First-principles data

Compound, Space group, Case, Method, Resistivity ρ at 300 K [μΩ cm]
TiTa2Nb3N6, P3m1, -, DFT-r2SCAN, 53
LaNiCuZn, "R3m, #160", on the lattice of YNiCuZn, DFT-PBEsol, 25
CaZnGeH, "P4/nmm, #129", on the lattice of CaNiGeH, DFT-r2SCAN, 17
MoIr, "P4/mmm, #123", -, DFT-r2SCAN, 7
NbIrSi2, Pmc21, -, DFT-PBEsol, 83
Y3ZnCu2, "P4/mmm, #123", -, DFT-PBEsol, 33
Sc3Ga4Si2, P-62m, -, DFT-r2SCAN, 41
HfZr2Cu, "P4/mmm, #123", -, DFT-r2SCAN, 40